wurtzite gallium nitride [P6<sub>3</sub>mc], vacancy-H pair (Va<sub>N</sub>–H<sub>i</sub>), charge +1, spin 1/2, about Cs symmetry, nucleus: Ga with 4 N at 1.94 to 1.95 Å, 3.12 Å from the atom with the most spin, mean of 2 alike
functional: DD-PBE0 on HSE06 geometries
remark: this charge is never the stable one; the sign means little, as η is near 1
quadrupole coupling eQVzz/h of ⁶⁹Ga: 5.29 MHz